Calculated properties

[r2SCAN+U+rVV10] lithium silver manganese bromide (Li2AgMnBr6) (P1): plasma energy ħω_p = 1.02 eV, Fermi-surface rms average of v_F = 2.28 ×10⁵ m/s, ρλ = 116 ×10⁻¹⁶ Ω m², minimum plasma frequency = 0.88 eV, maximum plasma energy ħω_p = 1.15 eV, ρ × λ (best axis) = 91.0 ×10⁻¹⁶ Ω m²
[DFT (r2SCAN)] Mg-Au-Zn compound MgAu4Zn5 (C2/m) (remark: metallic, and in good metals electrons carry most of the heat): Pugh's ductility index (B/G) = 4.82, longitudinal wave speed c_L = 3.42 km s⁻¹, transverse sound velocity = 1.38 km s⁻¹, average acoustic velocity = 1.56 km s⁻¹, Debye temp. = 185 K, lower limit of lattice thermal conductivity = 0.54 W m-1 K-1